Computed values

free-standing (001) slab of polar orthorhombic (Pca21) ZrO2 with 6 cation layers, c as the polar axis, (1×2) cell, adsorbates: 2 OH⁻ (positive face) and 2 H⁺ (negative face), defects per 53 Å² cell: 2 Sm_Zr and 1 V_O, dopant site: outermost cation layer at the positive polar face
functional: r²SCAN+rVV10
remark: not checked against measurements; includes a lasting rearrangement of the host
solution energy (taking up bixbyite Sm2O3 and giving off monoclinic ZrO2): -0.469 eV per Sm